Computed values

Formula	Space group	System	Theory	Remark	Result
TiN(111) covered by 2/3 ML O + 1/3 ML OH, both on the N sites that continue the bulk lattice	-	surface Ti atom (bonded to 3 O, and to 2 F of the adsorbate; 1.0 Å above the adsorbate-free surface's top heavy atom) beside reacted SF6 (split into F4S (with no bond to the surface) and 2 × F (on Ti)), coverage 1.08 per nm²	r2SCAN ΔSCF on r2SCAN+rVV10 geometries	its lab check passed, but had no case like this; an idealized termination; its calibration, in a metal, may not carry over; other products may be lower	Ti 2p3/2 core-level binding energy (CLBE, Fermi-level reference, aligned to one measured peak) 456.49 eV
electron-impact ion-pair formation from gas-phase ZnCl(OH) yielding ZnCl⁺ and OH⁻	-	-	PBE0-D3(BJ)//ωB97X-D3(BJ)	not checked against measurements	0 K thermochemical threshold energy 11.36 eV
amorphous-phase InGaZnO₄	-	O atom (bonded to 1 In and 3 Zn; 3.15 Å from the defect) at an O vacancy (charge +2; the missing O was bonded to 3 In; nearest metals In at 2.1 Å, In at 2.2 Å, In at 2.2 Å, Zn at 3.0 Å and In at 3.2 Å)	r²SCAN	not checked against measurements; a learned potential made the glass; without the cell's charged background, about 0.2 eV higher per unit of positive charge; with the core hole its sign may differ	O 1s binding energy shift without final-state effects, relative to the O average in the defect-free film 0.25 eV; initial-state O 1s core-level shift (CLS) from the same atom's binding energy in the pristine structure 0.05 eV
ZnCl₂(s)	Pna21	etch reaction ZnCl2(s) + 2 CH3CN(g) → ZnCl2(CH3CN)2(g)	rev-vdW-DF2//r2SCAN+rVV10	only r2SCAN+rVV10 has a lab check's verdict	net reaction energy per atom removed 0.33 eV
Rh(111) under a methylated silica monolayer that faces it with 4 methyl groups per Si8O12 cell	-	a model of a low-k dielectric	r2SCAN+rVV10	not checked against measurements; an idealized interface; one of the cells came out magnetic	adhesion work 0.262 J/m^2
a-In–Ga–Zn–O with cation ratio In:Ga:Zn = 1:3:6	-	O atom (bonded to 1 In and 3 Zn at 1.92 to 2.13 Å), defect-free, quenched sample 4	r²SCAN	such values missed their lab check; a learned potential made the glass	¹⁷O C_Q -3.24 MHz; electric field gradient asymmetry parameter 0.19
aqueous-phase reaction between NH₃ and GeH₂(SiH₃)₂ forming GeH₂(NH₂)(SiH₃) and SiH₄	-	undissociated molecules at 1 mol/L in pure water, no explicit solvent	r2SCAN-D4/SMD//B3LYP-D4	checked against only a few measurements	change in Gibbs energy on reaction at 25 °C 29.9 kJ/mol
SiO₂(101) (α-cristobalite, single SiOH: 4.9 nm⁻²)	-	O atom (in C2H6GaO3; bonded to 2 O) of the adsorbed product of the step O-GaMe2* + O3 → O-GaMe(CH2-OOOH)* (earlier: GaMe3 binds at O-H and loses Me as CH4), coverage 0.61 per nm²	HSE06 ΔSCF on r2SCAN+rVV10 geometries	not checked against measurements; the product may have lower forms; less sure, as electrons probably drifted into a level that the hole pulls down	core-level O 1s binding-energy shift (relative to O bonded to 2 O in gaseous O3) -7.05 eV
a-Si₃N₄ with 4.3 NH₂/nm² and 4.3 NH/nm²	-	benzoic acid adsorbed, 1.16 nm² cell	transition-state theory on HSE06-D3(BJ)//r2SCAN+rVV10	not checked against measurements; one patch of a glass that a learned potential made; the slab has a lower form	activation energy of non-dissociative desorption at 250 °C (Arrhenius) 1.19 eV; log10 of the rate constant for non-dissociative desorption in s⁻¹ at 150 °C 4.1; log10 of the rate constant for non-dissociative desorption in s⁻¹ at 250 °C 6.8; log10 of the rate constant for non-dissociative desorption in s⁻¹ at 350 °C 8.7; log10 of the rate constant for non-dissociative desorption in s⁻¹ at 450 °C 10.0
gaseous AsH(NH2)	-	name: amidohydridoarsenic	binary-encounter-Bethe (BEB) theory on Hartree-Fock orbitals with an ωB97M-V threshold	not checked against measurements	electron-impact ionization rate constant (Maxwellian EEDF, Te = 2 eV) 5e-16 m³/s; electron-impact ionization rate constant (Maxwellian EEDF, Te = 3 eV) 2.8e-15 m³/s; electron-impact ionization rate constant (Maxwellian EEDF, Te = 5 eV) 1.4e-14 m³/s; electron-impact ionization rate constant (Maxwellian EEDF, Te = 10 eV) 5.9e-14 m³/s
gaseous YBr2(NH2)	-	name: amidodibromoyttrium	ωB97M-V without VV10//ωB97X-D3(BJ)	not checked against measurements	static electronic polarizability (αxx + αyy + αzz)/3 13.7 Å3
*SiH₂I₂ → *SiH₂I + *I on CoSi₂(111) (Si-terminated)	-	-	RPBE//rev-vdW-DF2	not checked against measurements	reaction energy with each species adsorbed separately -1.03 eV
clean Ru(0001)	-	Mo atom (bonded to 6 F, and to Ru of the surface) of intact adsorbed MoF6, coverage 0.99 per nm²	RPBE ΔSCF on r2SCAN+rVV10 geometries	its lab check passed, but had no case like this; its calibration, in a metal, may not carry over; at best metastable, as a reacted form is lower; less sure for a transition metal in a compound	Mo 3d5/2 core-level binding energy (CLBE, Fermi-level reference, aligned to one measured peak) 230.26 eV
wet-etch reaction in which aqueous F⁻ breaks the Si-H bond of a Si(GeH₃)F₂-H cluster modeling SiGe	-	3 further explicit waters, etchant at 1 mol/L, associative path	ωB97M-V/C-PCM//B3LYP-D4	this method missed its lab check	complexation free energy at 25 °C (reactant complex minus separated reactants) 29.4 kJ/mol; Gibbs energy change from the separated reactants to the first intermediate (adduct) at 25 °C -18.9 kJ/mol; Gibbs energy of the second transition state relative to the separated reactants (Si-O forms and Si-F breaks, 25 °C) 46.8 kJ/mol; Gibbs energy ΔG of the 2nd intermediate (addition complex) relative to the infinitely separated reactants at 25 °C 11.5 kJ/mol; Gibbs energy ΔG of transition state 3 (silicon–fluorine bond formation) at 25 °C with respect to the reactants at infinite separation 51.1 kJ/mol; Int3 adduct free energy vs. free reactants (25 °C) 2.5 kJ/mol
Te-I	-	Li interstitial, with the pure elements as reservoirs	r2SCAN+rVV10 with HSE06 band edges	an unsure finite-size correction; a lower state may be missing; not checked against measurements	formation energy for EF in the middle of the band gap -1.04 eV; most stable charge state with the Fermi level at midgap 1 e
HfO₂:(Ga,Ta) in the polar Pca2₁ phase, on 12.5% and 12.5% of cation sites respectively	-	stress-free, one quasi-random Hf24Ga4Ta4O64 cell, single domain, axis 1 the long one and 3 along the polarization as counted from fluorite	r2SCAN+rVV10	not checked against measurements	elastic constant C44 82 GPa; elastic constant C55 71 GPa; elastic constant C66 110 GPa